Calculated properties

hafnium(IV) oxide (No. 29), migration of the S interstitial, path: the lowest for long-range travel along one line, charge -2 | r2SCAN meta-GGA (remark: a rival form or path lies close; it may have changed its form; not checked against measurements) | migration barrier Em (ε_biaxial = -2%, (001) plane) 0.751 eV
theta-aluminum(III) oxide (No. 12), Al-vacancy-assisted migration of Al-site Si, path: the lowest for long-range travel along one line, charge -2 | r2SCAN meta-GGA (remark: a rival form or path lies close; it may have changed its form; not checked against measurements) | migration barrier Em (ε_biaxial = -2%, (001) plane) 3.436 eV
anatase TiO2 (I41/amd), Cl migration by the interstitial mechanism, path: the lowest for long-range travel within one plane, charge -1 | r2SCAN meta-GGA (remark: a rival form or path lies close; it may have changed its form; not checked against measurements) | migration barrier Em (ε_biaxial = -2%, (001) plane) 0.702 eV | migration barrier Em (ε_biaxial = +2%, (001) plane) 0.527 eV
monoclinic zirconium(IV) oxide, Zr-vacancy-assisted migration of Zr-site Nb, path: the lowest for long-range travel along one line, charge -3 | r2SCAN meta-GGA (remark: a rival form or path lies close; it may have changed its form; not checked against measurements) | migration barrier Em (ε_biaxial = -2%, (001) plane) 3.150 eV